Computed values

When Cl at the (21-31) twin boundary in hcp Ru (substituting for Ru, 1.07 solute atoms per nm²) is calculated with r2SCAN + Landauer transport (remark: this method missed its lab check on pure metals' clean boundaries; may not be converged), the impurity-induced excess boundary resistance (resistance × area) is 0.049 fΩ m², the resistance-area product is 0.816 fΩ m², the R̄ is 55.3 % and the Landauer conductance per unit area is 0.6778 ×10¹⁵ S/m².
When the Mg-containing Σ = 17 (530)[001] symmetrical tilt boundary in BCC Mo (sitting substitutionally on Mo positions, solute excess counted as 1.15 solute atoms per nm²) is calculated with PBEsol + Landauer transport (remark: the same calculation in r2SCAN missed its lab check on pure metals' clean boundaries; may not be converged), the impurity-induced excess boundary resistance (resistance × area) is 0.071 fΩ m², the resistance-area product is 0.882 fΩ m², the R̄ is 52.2 % and the Landauer conductance per unit area is 0.5916 ×10¹⁵ S/m².
We ran LAK + Landauer transport on intergranular C in bcc W (Σ19 (116)[1-10] symmetric tilt boundary) (interstitial solute, 1.62×10¹⁴ atoms/cm²) (remark: the same calculation in r2SCAN missed its lab check on pure metals' clean boundaries; the functionals differ widely on the added resistance; may not be converged) and found that its impurity-induced excess boundary resistance (resistance × area) is -0.3 fΩ m², its resistance-area product is 1.27 fΩ m², its R̄ is 49.6 % and its Landauer conductance per unit area is 0.3903 ×10¹⁵ S/m².
We ran PBEsol + Landauer transport on W at the Σ9 (114)[1-10] symmetric tilt grain boundary in fcc Rh (sitting substitutionally on Rh positions, solute excess counted as 3.26 solute atoms per nm²) (remark: the same calculation in r2SCAN missed its lab check on pure metals' clean boundaries; may not be converged) and found that its impurity-induced excess boundary resistance (resistance × area) is 0.101 fΩ m², its resistance-area product is 0.520 fΩ m², its R̄ is 55.0 % and its Landauer conductance per unit area is 1.059 ×10¹⁵ S/m².
We ran r2SCAN + Landauer transport on the Σ27 (115)[1-10] symmetric tilt GB in fcc Cu containing F (sitting substitutionally on Cu positions, solute excess counted as 1.0 solute atoms per nm²) (remark: this method missed its lab check on pure metals' clean boundaries; may depend on the cell's size; may not be converged; the boundary changed form in its last relaxation) and found that its impurity-induced excess boundary resistance (resistance × area) is 0.086 fΩ m², its resistance-area product is 0.208 fΩ m², its R̄ is 19.0 % and its Landauer conductance per unit area is 0.9151 ×10¹⁵ S/m².